Simulation summary

Ba2Ca4Co6I3 in P-6m2 | DFT (r2SCAN) | G-modulus: 23 GPa | E-modulus: 59 GPa
Ca4CdO5 in I4/m | DFT (r2SCAN) | G-modulus: 75 GPa | E-modulus: 186 GPa
Al2Te5 in I4/m, #87 | r²SCAN+rVV10 | G-modulus: 21 GPa | E-modulus: 48 GPa
Cr5S8 in C2/m, #12 | DFT (r2SCAN) | G-modulus: 45 GPa | E-modulus: 112 GPa